## TiBO$_{3}$ [C2/c]
r2SCAN+U results
mean Bader basin volume (Ti): 8.2 Å³
mean Bader basin volume (B): 1.5 Å³
mean Bader basin volume (O): 12.6 Å³

## Li2BaPa2O7 [I4/mmm]
r2SCAN meta-GGA results
mean Bader basin volume (Li): 3.7 Å³
mean Bader basin volume (Ba): 23.1 Å³
mean Bader basin volume (Pa): 15.8 Å³
mean Bader basin volume (O): 16.8 Å³

## C$_{4}$H$_{8}$N$_{2}$NiO$_{6}$ [P2$_{1}$/c]
r2SCAN+U+rVV10 results
mean Bader basin volume (N): 18.4 Å³
mean Bader basin volume (H): 4.6 Å³
mean Bader basin volume (Ni): 8.7 Å³
mean Bader basin volume (C): 6.5 Å³
mean Bader basin volume (O): 15.7 Å³

## Ta6Cr5Mn [Immm]
r2SCAN meta-GGA results
mean Bader basin volume (Ta): 16.0 Å³
mean Bader basin volume (Cr): 13.3 Å³
mean Bader basin volume (Mn): 14.4 Å³

## Cs2NdInCl6 [P21/c, monoclinic]
r2SCAN+rVV10 results
mean Bader basin volume (Cs): 39.3 Å³
mean Bader basin volume (Nd): 18.4 Å³
mean Bader basin volume (In): 29.8 Å³
mean Bader basin volume (Cl): 36.4 Å³

## Sr$_{2}$Ag$_{3}$Sn$_{4}$Ge [P$\bar{4}$m2]
r2SCAN meta-GGA results
mean Bader basin volume (Sr): 21.2 Å³
mean Bader basin volume (Ag): 25.1 Å³
mean Bader basin volume (Sn): 28.7 Å³
mean Bader basin volume (Ge): 25.1 Å³

## Ca$_{3}$Ir$_{3}$Si$_{8}$ [F$\bar{4}$3m]
r2SCAN meta-GGA results
mean Bader basin volume (Ca): 13.3 Å³
mean Bader basin volume (Ir): 23.5 Å³
mean Bader basin volume (Si): 16.7 Å³

## Y$_{4}$AlS$_{3}$ [Cmmm]
r2SCAN meta-GGA results
mean Bader basin volume (Y): 16.2 Å³
mean Bader basin volume (Al): 32.8 Å³
mean Bader basin volume (S): 28.0 Å³

## MgCu2Zn4 [I4/mmm]
r2SCAN meta-GGA results
mean Bader basin volume (Mg): 6.3 Å³
mean Bader basin volume (Cu): 13.7 Å³
mean Bader basin volume (Zn): 16.4 Å³

## Mg$_{4}$In$_{2}$Ga$_{3}$ [C2/m]
r2SCAN meta-GGA results
mean Bader basin volume (Mg): 7.5 Å³
mean Bader basin volume (In): 34.1 Å³
mean Bader basin volume (Ga): 28.7 Å³

## KRhP [P4/nmm]
r2SCAN+rVV10 results
mean Bader basin volume (K): 34.2 Å³
mean Bader basin volume (Rh): 17.1 Å³
mean Bader basin volume (P): 25.6 Å³

## LiBrO$_{3}$ [P2$_{1}$]
r2SCAN+rVV10 results
mean Bader basin volume (Li): 3.1 Å³
mean Bader basin volume (Br): 16.0 Å³
mean Bader basin volume (O): 18.0 Å³

## D019 Mn$_{3}$Ge
r2SCAN meta-GGA results
mean Bader basin volume (Mn): 12.4 Å³
mean Bader basin volume (Ge): 17.6 Å³

## Rb$_{3}$Ce$_{2}$InSe$_{6}$ [C2/m]
r2SCAN+rVV10 results
mean Bader basin volume (Rb): 28.7 Å³
mean Bader basin volume (Ce): 21.5 Å³
mean Bader basin volume (In): 17.8 Å³
mean Bader basin volume (Se): 38.5 Å³

## BaAgCr$_{2}$O$_{8}$ [P$\bar{1}$]
r2SCAN meta-GGA results
mean Bader basin volume (Ag): 14.8 Å³
mean Bader basin volume (Ba): 23.7 Å³
mean Bader basin volume (Cr): 7.1 Å³
mean Bader basin volume (O): 14.6 Å³

## Pd$_{2}$CuGa [P4/mmm]
r2SCAN meta-GGA results
mean Bader basin volume (Pd): 16.0 Å³
mean Bader basin volume (Cu): 11.2 Å³
mean Bader basin volume (Ga): 11.7 Å³

## HfFe$_{2}$Pd$_{8}$ [C2/m]
r2SCAN meta-GGA results
mean Bader basin volume (Hf): 12.2 Å³
mean Bader basin volume (Fe): 10.9 Å³
mean Bader basin volume (Pd): 16.3 Å³

## Ru$_{2}$GaB$_{2}$ [I4/mmm]
r2SCAN meta-GGA results
mean Bader basin volume (Ru): 14.6 Å³
mean Bader basin volume (Ga): 11.3 Å³
mean Bader basin volume (B): 6.7 Å³

## Na5Nd4Ge4O16F [I-4]
r2SCAN meta-GGA results
mean Bader basin volume (Na): 9.1 Å³
mean Bader basin volume (Nd): 15.9 Å³
mean Bader basin volume (Ge): 7.9 Å³
mean Bader basin volume (O): 16.2 Å³
mean Bader basin volume (F): 12.6 Å³

## Mg5Ni6Al [Immm]
r2SCAN meta-GGA results
mean Bader basin volume (Mg): 5.3 Å³
mean Bader basin volume (Ni): 21.1 Å³
mean Bader basin volume (Al): 7.6 Å³

## Ti4Ta2Ge5 [Ibam]
r2SCAN meta-GGA results
mean Bader basin volume (Ti): 11.3 Å³
mean Bader basin volume (Ta): 15.4 Å³
mean Bader basin volume (Ge): 20.5 Å³

## K$_{3}$GdF$_{6}$ [P2$_{1}$/c]
r2SCAN meta-GGA results
mean Bader basin volume (K): 20.1 Å³
mean Bader basin volume (Gd): 14.7 Å³
mean Bader basin volume (F): 18.7 Å³

## RbBeTiSe3 [P21/m]
r2SCAN+rVV10 results
mean Bader basin volume (Rb): 26.9 Å³
mean Bader basin volume (Be): 2.3 Å³
mean Bader basin volume (Ti): 10.6 Å³
mean Bader basin volume (Se): 34.0 Å³

## Pb$_{2}$CuUS$_{5}$ [Cmc2$_{1}$]
r2SCAN meta-GGA results
mean Bader basin volume (Pb): 24.8 Å³
mean Bader basin volume (Cu): 13.3 Å³
mean Bader basin volume (U): 18.4 Å³
mean Bader basin volume (S): 26.8 Å³